Computed values

α-quartz SiO2 [P3221], C on O's site next to Ga on Si's site, charge -1, C1 symmetry; DFT (r2SCAN); carbon–silicon bond distance in the defect center: 1.778 Å; net μ_spin: 2 μB
Si (silicon), Ge on a lattice site paired with an interstitial C atom, Cs-symmetric defect, net charge 0; DFT (r2SCAN); shortest defect bond length d_C-Si from a single-k-point calculation in the 64-site supercell: 1.734 Å; net μ_spin: 0 μB